Computed values

r²SCAN on HSE06 geometries gives Cu substituting for B in c-BN (charge +1, spin 3/2, about Td symmetry, nucleus: B with 4 N at 1.55 to 1.57 Å, 4.44 Å from the atom with the most spin, mean of 12 alike) a ¹¹B nuclear quadrupole coupling eQV_zz/h of -0.14 MHz and a Voronoi spin population of the atom of -0.002 electrons.